First-principles data

According to PBEsol, HfCoPtSi2 in Cmme has a density of states within about 0.2 eV of the Fermi level of 0.519 states/eV per atom, a spin polarisation near the Fermi level of 5.43 % and a largest spin moment on one atom of 0.132 μB.